Simulation summary

Ba<sub>3</sub>NbBi<sub>3</sub>O [Pnma, #62] / HSE06 with spin-orbit coupling / excess of the least direct gap over the band gap by HSE06 with spin-orbit coupling: 0.05 eV / narrowing of HSE06's band gap by spin-orbit coupling: 0.31 eV
LiBiS<sub>2</sub> [R-3m, #166] / HSE06 with spin-orbit coupling / excess of the least direct gap over the band gap by HSE06 with spin-orbit coupling: 0.00 eV / narrowing of HSE06's band gap by spin-orbit coupling: 0.76 eV